{"formula": "TiO2(001) (anatase, initially bare) after HBr adsorption to a surface coverage of 1.6 per square nanometer", "case": "surface unit cell of 1.28 nm²", "xc": "r2SCAN+rVV10", "remark": "a rebuilt layer, which a real surface needn't reach; the starting surface has a lower form", "n_bb,broken per simulation cell": 5}